Simulation summary

tetragonal TlInSe2(100) deposited on cubic SrF2(111)
functional: r2SCAN+rVV10
work of separation: 0.250 J/m²
shortest distance across: 3.26 Å
interface dipole: 0.290 eV

hexagonal Ru(0001) deposited on cubic SrF2(111)
functional: r2SCAN+rVV10
remark: this method failed a lab check: work of separation
work of separation: 0.544 J/m²

trigonal Sn2Ti6O (P-3m1, trigonal)
functional: r2SCAN meta-GGA
energy of formation: -0.9 eV per atom

B1 NaI(110) on an orthorhombic MoO3(100) substrate
functional: r2SCAN+rVV10 with HSE06 band edges
valence offset (film less substrate): 2.80 eV
conduction offset (film less substrate): 4.07 eV

Fm-3m Cu(111) on P-3m1 MgI2(0001)
functional: r2SCAN+rVV10 with HSE06 band edges
remark: this method failed a lab check: a barrier's change between two metals on one substrate
electron barrier: 1.14 eV
hole barrier: 3.00 eV

orthorhombic BaCl2(100) deposited on cubic AlAs(110)
functional: r2SCAN+rVV10
work of separation: 0.616 J/m²
shortest distance across: 2.30 Å
interface dipole: -1.32 eV

trigonal MgBr2(0001) on a palmierite-type Ba3V2O8(0001) substrate
functional: r2SCAN+rVV10 with HSE06 band edges
valence offset (film less substrate): -2.26 eV
conduction offset (film less substrate): -2.14 eV

tetragonal W9Nb (P4/mmm, tetragonal)
functional: r2SCAN meta-GGA
shear modulus: 146 GPa
Young's modulus: 378 GPa